Computed values

compound, space group, system, theory, remark, result
Rb3I2Br, Immm, (010) surface, r²SCAN+rVV10, -, surface energy γ 0.1 J m⁻²
AgBa₃F₃₂La₈, #1, -, PBE0, the magnetic order is undecided, max. atomic moment 0.63 μ_B; net magnetization 0.02 T